Calculated properties

gas-phase dissociative electron attachment e⁻ + CoCl2(NCMe) → CoCl(NCMe) + Cl⁻, NCMe: acetonitrile | r²SCAN-D4//ωB97X-D3(BJ) (remark: not checked against measurements) | thermochemical onset at 0 K -0.14 eV
gas-phase electron-impact dissociative ionization Ni(N2) + e⁻ → Ni⁺ + N2 + 2e⁻ | B2GP-PLYP-D3(BJ)//ωB97X-D3(BJ) (remark: not checked against measurements) | thermochemical onset at 0 K 9.12 eV
dissociative electron attachment to gas-phase RuH(PF3)3 forming PF3⁻ and RuH(PF3)2 | r²SCAN-D4//ωB97X-D3(BJ) (remark: not checked against measurements) | thermochemical onset at 0 K 1.96 eV
electron-impact fragmentation of YCl2I gas into the cation YClI⁺ and the atomic anion Cl⁻ | ωB97M-V//ωB97X-D3(BJ) (remark: not checked against measurements) | thermochemical onset at 0 K 8.30 eV
neutral loss of CO on electron ionization of gaseous Fe(CO)3 (products: Fe(CO)2⁺ + CO + 2 e⁻) | PBE0-D3(BJ)//ωB97X-D3(BJ) (remark: not checked against measurements) | thermochemical onset at 0 K 7.91 eV
the gas-phase dissociative electron attachment e⁻ + TeMe(NCO) → TeMe + NCO⁻ | ωB97M-V//ωB97X-D3(BJ) (remark: not checked against measurements) | thermochemical onset at 0 K -0.98 eV
gas-phase dissociative ionization e⁻ + ScCl3(NCMe) → ScCl3⁺ + MeCN + 2 e⁻, NCMe: acetonitrile | PBE0-D3(BJ)//ωB97X-D3(BJ) (remark: not checked against measurements) | thermochemical onset at 0 K 12.11 eV
gas-phase dissociative ionization e⁻ + Ru(cod)(CO)3 → Ru(CO)3⁺ + cod + 2 e⁻, cod: 1,5-cyclooctadiene | r²SCAN-D4//ωB97X-D3(BJ) (remark: not checked against measurements) | thermochemical onset at 0 K 10.21 eV
gas-phase dissociative electron attachment e⁻ + Ga(OMe)2 → Ga(OMe) + OCH3⁻ | ωB97M-V//ωB97X-D3(BJ) (remark: not checked against measurements) | thermochemical onset at 0 K -0.07 eV
capture of a free electron by vapor-phase FeF(CO) with dissociation to FeF⁻ + CO | r²SCAN-D4//ωB97X-D3(BJ) (remark: not checked against measurements) | thermochemical onset at 0 K 0.46 eV
gas-phase dissociative ionization e⁻ + ZrCl4(OMe2) → ZrCl4 + Me2O⁺ + 2 e⁻ | r²SCAN-D4//ωB97X-D3(BJ) (remark: not checked against measurements) | thermochemical onset at 0 K 10.15 eV
process WF2Cl(g) + e⁻ → WFCl(g) + F⁺(g) + 2e⁻ | B2GP-PLYP-D3(BJ)//ωB97X-D3(BJ) (remark: not checked against measurements; a ground state's spin is unsure) | thermochemical onset at 0 K 22.83 eV
gas-phase dissociative ionization e⁻ + GeCl2(OtBu) → GeCl(OtBu)⁺ + Cl + 2 e⁻ | B2GP-PLYP-D3(BJ)//ωB97X-D3(BJ) (remark: not checked against measurements) | thermochemical onset at 0 K 11.04 eV
dissociative (e,2e) reaction of gas-phase NiBr leading to Br⁺ and atomic Ni | r²SCAN-D4//ωB97X-D3(BJ) (remark: not checked against measurements; includes a large, rough spin-orbit shift; an electronic state is unsure) | thermochemical onset at 0 K 15.15 eV
gas-phase dissociative ionization e⁻ + Hf(CH2Ph)Cl3 → Hf(CH2Ph)Cl2⁺ (rearranged) + Cl + 2 e⁻ | ωB97M-V//ωB97X-D3(BJ) (remark: not checked against measurements) | thermochemical onset at 0 K 10.72 eV
the gas-phase ion-pair formation e⁻ + MoO2Cl2(SMe2) → MoO2Cl2⁻ + Me2S⁺ + e⁻ | PBE0-D3(BJ)//ωB97X-D3(BJ) (remark: not checked against measurements) | thermochemical onset at 0 K 6.46 eV